Simulation summary

PBE run on Cd₂ZnSe₃ (space group P3m1) finished: V/N = 27 Å3/atom
MACE-MPA-0 (machine-learned potential) run on Y₂InGaO₆ (space group P6̄m2), -1% uniaxial strain along [11-20] finished: V/N = 14 Å3/atom
PBE run on NiCuZn₂ (space group Pmmm), -2.4% biaxial strain in the (010) plane finished: V/N = 12 Å3/atom
PBEsol run on RuRh₂CoAl₄ (space group P4mm) finished: V/N = 13 Å3/atom
PBEsol run on ScTi₂FeO₆ (space group R3) finished: V/N = 10 Å3/atom
PET-OMAD-S (machine-learned potential) run on GaAlPAs (space group R3m), +0.5% biaxial strain in the (11-20) plane finished: V/N = 22 Å3/atom
PBE+D3(BJ) run on TaMoS₂Se₂ (space group Pm) finished: V/N = 19 Å3/atom
rigid-ion Morse (force field) run on TiSi3O8 (space group R3m), -1.5% uniaxial strain along [1-100] finished: V/N = 17 Å3/atom